Computed values

Formula, Symmetry, System, Functional, Remark, Result
2H-tungsten diselenide, -, "Se-site P next to a Se vacancy, 2H polytype, at the measured lattice, charge -1, C1 symmetry, local vibrational mode: the highest of 3", PBEsol, -, ω_harm 367 1/cm
copper dialuminide (CuAl₂), #140, "random substitution of aluminum by indium, c = 6.2/100 per lattice site, or 9% relative to Al sites only", PBEsol, -, "root mean square deviation (RMSD) of atomic positions from the lattice sites 0.08 Å; max. principal strain vs. ideal crystal of equal volume, any cell, ±2 % points 0.9 %"
Cl on O's site in amorphous Ga-Zn oxide (Ga:Zn = 5:1), -, "charge +1, as a chloride ion, with Cl bonded to Ga at 2.31 Å, Ga at 2.43 Å, Zn at 2.48 Å", r2SCAN, a learned potential made the glass, harmonic wavenumber of the highest localised defect vibration (host immobilised) 317 1/cm; net charge on that Cl (Bader partitioning) -0.65 e
a (110) superlattice of rock-salt MgO and ZnO, -, "3 and 1 cation planes in turn, stress-free, space group Pmmm", HSE06 on r²SCAN+rVV10 geometries, not checked against measurements, computed bandgap energy 5.0 eV
baddeleyite (zirconia), -, "O-site Cl, 3-fold Zr-coordinated O site, mean distance 2.09 Å, total magnetic moment 0 μB for q = +3 and 1 μB for q = +2, metastable configuration for q = +2", DD-r²SCAN, it has rearranged away from the named sites; the same atoms are lower as another defect; one charge is never the lowest (negative U); the host also self-traps holes; such values missed their lab check, "vertical optical ionization energy, hole to the valence band, initial charge state +3 4.57 eV"
amorphous In-Ga-Zn oxide (In:Ga:Zn = 3:1:2), -, "Zn atom (with a share of the trapped electrons; neighbours O at 1.92, 2.08 and 2.21 Å; nearest metal Ga at 2.47 Å; 2.64 Å from the defect) at interstitial H (charge -1; as a hydroxyl; nearest metals Ga at 2.3 Å, Zn at 2.6 Å, In at 2.7 Å, Ga at 2.8 Å and In at 2.8 Å)", r2SCAN, "not checked against measurements; a learned potential made the glass; it may ionize in a larger cell; metals trap two of the electrons, and in HSE06 such forms are almost never as stable as charge +1; without the cell's charged background, about 0.2 eV higher per unit of positive charge; with the core hole its sign may differ", initial-state Zn 1s core-level shift (CLS) from the mean Zn binding energy in the defect-free film 0.53 eV; initial-state Zn 1s core-level shift (CLS) from the same atom's binding energy in the pristine structure 0.38 eV
Pt(111)/m-HfO₂(010)/Pt(111) MIM stack, -, added Si atom (bonded to 5 O at 1.68 to 1.79 Å; 3.2 Å into the monoclinic HfO2(010) from the electrode's outer plane) at Si on Hf's site (3.2 Å into the monoclinic HfO2(010) from the electrode's outer plane) in a stack, LAK ΔSCF on r²SCAN geometries, atoms' shifts narrowly missed their lab check; one small model of the interface; atoms move off their sites; the oxide's binding energies are probably too high, "Si 2p BE (vs. EF, calibrated to one measured line) 102.54 eV"
reaction Al(CH3CH(CH2)CH3)2* + Ni(tmeda)Cl2* → Al(CH3CH(CH2)CH3)2Cl* + Ni(tmeda)Cl* on Al/Ni-terminated NiAl(110), -, tmeda: tetramethylethylenediamine, RPBE//rev-vdW-DF2, this method puts whole depositions too far uphill, ΔE_rxn (species adsorbed separately) -0.74 eV